Calculated properties

According to HSE06, H at an interstitial site in amorphous Sn-Zn oxide (Sn:Zn = 1:1 at. ratio) (mean over 5 sites with 2 Sn around the hydroxyl's O, Fermi level at the conduction band minimum, against ½H2) (remark: a learned potential made the glass; not checked against measurements) has a formation energy in charge state +1 of -0.78 eV.

According to HSE06, an interstitial Ge atom close to the interface of HfO2/SiO2 with Si0.75Ge0.25(001) pseudomorphically strained to Si (7.0 Å into the Si0.75Ge0.25 from interface 4, the lower (001) face of Si0.75Ge0.25 against SiO2, bonded to 2 Ge + 4 Si at charge +2, bonded to 3 Si at charge -2, Fermi level at the VBM of Si0.75Ge0.25, against Ge) (remark: one site in one model; not converged with the cell's size; not checked against measurements) has a defect formation energy in charge state -2 of 5.93 eV.

According to r²SCAN+rVV10//rev-vdW-DF2, (CH3)3CN-precovered Mo(110) (2.9 (CH3)3CN per nm²) with adsorbed COOH (1.75 nm² surface supercell) (remark: the same calculation in rev-vdW-DF2 missed its lab check on clean surfaces) has a formation energy taking H2O(g), CH4(g) and H2(g) as reference states of 0.79 eV.

At the r²SCAN+rVV10//rev-vdW-DF2 level, adsorbed CH3C on Rh(100) (remark: the same calculation in rev-vdW-DF2 missed its lab check) shows a formation energy relative to CH4(g) and H2(g) of 0.79 eV.

At the r²SCAN+rVV10//rev-vdW-DF2 level, CH2OH adsorbed on Ru(10-15) precovered with 8.9 CO per nm² (1.35 nm² cell) (remark: the same calculation in rev-vdW-DF2 missed its lab check on clean surfaces; the search may have missed a lower arrangement of the layer) shows a formation energy taking CH4(g), H2O(g) and H2(g) as reference states of 0.60 eV and a change in adsorbate binding energy from the clean surface (positive = weakened, negative = strengthened) of 0.29 eV.

According to optB88-vdW//rev-vdW-DF2, Ni(CH2CHCH) at Ni-terminated Ni2Si(100) (δ phase, b < a < c axis convention) precovered by 8.6 SiCl per nm² (1.05 nm² surface supercell) (remark: the same calculation in rev-vdW-DF2 missed its lab check on clean surfaces; the layer rearranges into a higher form than its reference, and a lower one may exist; the layer has a lower arrangement that the search missed) has an energy of formation from Ni(s), CH4(g) and H2(g) of 4.14 eV and a change in adsorbate binding energy from the clean surface (positive = weakened, negative = strengthened) of 1.26 eV.

According to HSE06, chlorine incorporated in place of oxygen in an amorphous oxide of In, Ga and Zn in the atomic ratio 5:1:6 (O site with d(O–Ga) = 1.82 Å and d(O–In) = 2.13, 2.19 Å in the defect-free cell, ε_F at CBM, μ = ½E(Cl2) and ½E(O2)) (remark: a learned potential made the glass; not checked against measurements; one site in one model; the ion has left its site, so it's more like an interstitial near a neutral vacancy; includes a lasting rearrangement of the glass) has a formation energy in charge state -1 of 3.86 eV.

According to HSE06, an H-occupied O vacancy in amorphous In-Si oxide with In:Si = 5:1 (averaged over sites, Fermi level at E_C, chemical potentials from ½O2 and ½H2) (remark: a learned potential made the glass; not checked against measurements) has a formation energy in charge state +1 of 2.93 eV.